Q: What does r2SCAN+rVV10 give for cubic Si(110) with a tetragonal CuAlS2(101) overlayer?
A: The separation work is 1.47 J/m², the d_min (film–substrate) is 2.24 angstrom and the interface dipole is -0.156 eV.

Task: estimate the r2SCAN+rVV10 result for cubic NaF(100) with a trigonal TiTe2(0001) overlayer (remark: this method failed a lab check: work of separation).
Answer: separation work 0.232 J/m²

Task: estimate the r2SCAN+rVV10 result for cubic MgAu(100) with a tetragonal Fe2B(001) overlayer.
Answer: separation work 2.69 J/m², d_min (film–substrate) 2.05 angstrom and ΔΦ (Fe2B relative to MgAu) 0.665 eV

Q: What does r2SCAN+rVV10 give for Fm-3m SrSe(100) on Fm-3m PbSe(100)?
A: The separation work is 0.866 J/m², the d_min (film–substrate) is 3.09 angstrom and the interface dipole is -0.766 eV.

Task: estimate the r2SCAN+rVV10 result for cubic K2SnCl6(111) with a trigonal HfS2(0001) overlayer.
Answer: separation work 0.254 J/m², d_min (film–substrate) 3.58 angstrom and interface dipole -0.0264 eV

Q: What does r2SCAN+rVV10 give for hexagonal CuAlO2(10-10) with a hexagonal WN(10-12) overlayer (remark: this method failed a lab check: work of separation)?
A: The separation work is 2.45 J/m².

Q: What does r2SCAN+rVV10 give for cubic TiC(100) with a β-Mo2N(001) overlayer?
A: The separation work is 4.92 J/m², the d_min (film–substrate) is 2.07 angstrom and the ΔΦ (Mo2N relative to TiC) is -0.913 eV.

Q: What does r2SCAN+rVV10 give for rhombohedral Bi4Se3(0001) with a tetragonal Ta2B(101) overlayer?
A: The separation work is 2.58 J/m², the d_min (film–substrate) is 2.20 angstrom and the ΔΦ (Ta2B relative to Bi4Se3) is -1.33 eV.

Q: What does r2SCAN+rVV10 give for orthorhombic BaCl2(001) with a rhombohedral RbLaO2(10-14) overlayer?
A: The separation work is 0.652 J/m², the d_min (film–substrate) is 2.57 angstrom and the interface dipole is -1.15 eV.

Q: What does r2SCAN+rVV10 give for tetragonal CuGaSe2(103) with a rhombohedral MgB9N(01-15) overlayer?
A: The separation work is 2.41 J/m², the d_min (film–substrate) is 2.04 angstrom and the interface dipole is -0.162 eV.

Q: What does r2SCAN+rVV10 give for orthorhombic Rb2S5(001) with a cubic K2SnCl6(110) overlayer?
A: The separation work is 0.162 J/m², the d_min (film–substrate) is 3.18 angstrom and the interface dipole is 0.0746 eV.

Task: estimate the r2SCAN+rVV10 result for zinc-blende ZnTe(100) with a hexagonal MnTe(10-10) overlayer, coincidence cell 3.
Answer: separation work 0.924 J/m², d_min (film–substrate) 2.59 angstrom and interface dipole -0.193 eV

Q: What does r2SCAN+rVV10 give for Im-3m Mo(110) on P31c Si3N4(10-10) (remark: this method failed a lab check: work of separation)?
A: The separation work is 3.63 J/m².

Q: What does r2SCAN+rVV10 give for trigonal MgAl2C2(0001) with a hexagonal WSe2(0001) overlayer?
A: The separation work is 0.623 J/m², the d_min (film–substrate) is 2.73 angstrom and the interface dipole is 0.124 eV.

Task: estimate the r2SCAN+rVV10 result for tetragonal Bi2OS2(001) with a trigonal CaZn2P2(10-11) overlayer.
Answer: separation work 0.663 J/m², d_min (film–substrate) 2.62 angstrom and interface dipole 0.0248 eV

Q: What does r2SCAN+rVV10 give for cubic AlP(111)A with a fcc Au(111) overlayer (remark: this method failed a lab check: work of separation)?
A: The separation work is 1.84 J/m².

Q: What does r2SCAN+rVV10 give for P63/mmc Hf2S(0001) on Fm-3m TiN(100)?
A: The separation work is 3.25 J/m², the d_min (film–substrate) is 2.22 angstrom and the ΔΦ (Hf2S relative to TiN) is 1.55 eV.

Task: estimate the r2SCAN+rVV10 result for Pm-3m ScF3(100) on Pnnm FeP2(101).
Answer: separation work 0.643 J/m², d_min (film–substrate) 1.99 angstrom and interface dipole 0.273 eV

Q: What does r2SCAN+rVV10 give for cubic SrO(100) with a tetragonal HfO2(001) overlayer?
A: The separation work is 1.25 J/m², the d_min (film–substrate) is 2.59 angstrom and the interface dipole is 2.52 eV.

Task: estimate the r2SCAN+rVV10 result for tetragonal BaTiO3(110) with a rhombohedral RbHoO2(10-11) overlayer.
Answer: separation work 1.13 J/m², d_min (film–substrate) 1.87 angstrom and interface dipole -3.45 eV

Task: estimate the r2SCAN+rVV10 result for Immm LiC(112) on P-3m1 Ag2BaS2(0001).
Answer: separation work 0.776 J/m², d_min (film–substrate) 2.22 angstrom and interface dipole -0.486 eV

Task: estimate the r2SCAN+rVV10 result for P42/mnm MgSb2O6(001) on P213 RuSi(100), fit 2.
Answer: separation work 3.45 J/m², d_min (film–substrate) 1.72 angstrom and interface dipole 0.171 eV

Q: What does r2SCAN+rVV10 give for trigonal CaCd2Sb2(0001) with a chalcopyrite MgGeP2(110) overlayer?
A: The separation work is 0.738 J/m², the d_min (film–substrate) is 2.48 angstrom and the interface dipole is 0.924 eV.

Task: estimate the r2SCAN+rVV10 result for orthorhombic YF3(010) with a hexagonal Ti(0001) overlayer (remark: this method failed a lab check: work of separation).
Answer: separation work 0.956 J/m²